Experimentally, unstrained SrCu2O2 (I41/amd) has a band gap of 3.3 eV (298 K). When tetragonal SrCu2O2 [#141] (ε_biax = +1.5% in the (110) plane, all other strains zero) is calculated with hybrid DFT (HSE06), the calculated band gap is 3.27 eV.

In experiments on LaIrSi2 (Cmcm), the band gap is 0 eV (oC16 (CeNiSi2 type), a metal, no gap). When orthorhombic LaIrSi2 [#63] is calculated with HISS, the calculated band gap is 0.00 eV.

We ran PBEsol+U on tetragonal LaLi2Au3 [#123] and found that its density of states within about 0.2 eV of the Fermi level is 0.524 states/eV per atom.

When orthorhombic Fe2Pd7 [#69] (spin-paired calculation) is calculated with DFT-PBEsol, the volume is 13.6 Å³ per atom.

When monoclinic Mo3AgO8 [#12] is calculated with DFT (r2SCAN), the reflectance at 589 nm is 21.40 %, the refractive index at 589 nm is 1.402, the extinction coefficient at 589 nm is 1.168, the refractive index at 193 nm is 1.399 and the extinction coefficient at 193 nm is 0.993.

When monoclinic Pd4AgAu2 [#5] (Imm2 atomic arrangement) is calculated with PET-OMat-S (machine-learned potential), the volume is 16.3 Å³ per atom.

We ran PBEsol+SOC on orthorhombic Fe4PtPdNi2 [#65] (at a pressure of 10 GPa) and found that its density of states within about 0.2 eV of the Fermi level is 0.615 states/eV per atom, its largest spin moment on one atom is 2.627 μB and its largest orbital moment on one atom, in size is 0.048 μB.

When tetragonal Cs2MgSnSe4 [#121] is calculated with DFT-PBEsol, the hole mass (harmonic mean over directions) is 0.585 m_e, the shear modulus (Hill average) is 10.91 GPa, the Young's modulus (Hill average) is 27.84 GPa, the elastic constant C11 is 36.74 GPa and the elastic constant C12 is 9.54 GPa.

As measured, CO2 (solid, Pa-3) at ambient pressure has a density of 1.562 g/cm³ (194.65 K, dry ice). We ran HSE06+D3 on rhombohedral carbon dioxide [#167] (at a pressure of 1 GPa) and found that its lattice constant a is 9.739 Å, its lattice constant c is 12.02 Å, its density is 1.776 g/cm³ and its mean distance to the nearest neighbour is 1.161 Å.

When orthorhombic HgGeSe [#31] is calculated with DFT-PBEsol, the lattice constant a is 3.800 Å, the lattice constant b is 7.078 Å, the lattice constant c is 5.553 Å, the density is 7.830 g/cm³ and the mean distance to the nearest neighbour is 2.723 Å.

We ran DFT-PBEsol on tetragonal MnPdN2 [#122] and found that its volume is 10.9 Å³ per atom.

We ran DFT-PBEsol on TaNb2Mo3 [P2/m] (-0.5% biaxial strain in the (001) plane) and found that its density of states within about 0.2 eV of the Fermi level is 0.626 states/eV per atom, its energy relative to the unstrained cell is 0.838 meV/atom and its mean in-plane stress, positive in tension is -1.370 GPa.

We ran PET-MAD-S 1.6 (machine-learned potential) on trigonal Mg3Pd4Ga2 [#164] and found that its volume is 15.4 Å³ per atom.

We ran DFT-PBEsol on Li2ZnGeS2Se2 [Fmm2] and found that its calculated smallest direct gap is 1.232 eV.

We ran DFT (r2SCAN) on tetragonal Mn2Ir2Co2GaSi [#115] (+1.5% (001) biaxial strain) and found that its density of states within about 0.2 eV of the Fermi level is 0.340 states/eV per atom, its spin polarisation near the Fermi level is 69.82 % and its largest spin moment on one atom is 3.482 μB.

When urea phase I (CH4N2O) (at a pressure of 4 GPa) is calculated with HISS, the mean electron mass is 0.79 electron masses.

When trigonal V2MnS4Se2 [#156] is calculated with rev-vdW-DF2, the volume is 18.0 Å³ per atom.

When higher manganese silicide Mn4Si7 (uniaxially strained by +1.6% along [001], zero transverse strain) is calculated with LAK, the mean electron mass is 1.76 electron masses.

When tetragonal NaAlTe2 [#122] is calculated with DFT (r2SCAN), the hole mass (harmonic mean over directions) is 0.515 m_e, the shear modulus (Hill average) is 7.91 GPa, the Young's modulus (Hill average) is 21.39 GPa, the elastic constant C11 is 49.04 GPa and the elastic constant C12 is 20.10 GPa.

We ran SevenNet-0 (machine-learned potential) on trigonal TlCoCrO6 [#149] and found that its volume is 11.4 Å³ per atom.

We ran OFR2 on tetragonal MgIr2Ga2 [#127] (at a pressure of 1.5 GPa) and found that its calculated band gap is 0.00 eV.

When tetragonal CrRh6Pt [#123] is calculated with WC, the calculated band gap is 0.00 eV.

We ran DFT (r2SCAN) on monoclinic Y2CuAgSe4 [#12] (ordered, space group C2/m, 100% unlike pairs) and found that its mean electron mass is 0.51 electron masses.

We ran hybrid DFT (HSE06) on trigonal Pb4Mg2Se5Te [#164] (+2.4% (11-20) biaxial strain) and found that its mean electron mass is 0.27 electron masses.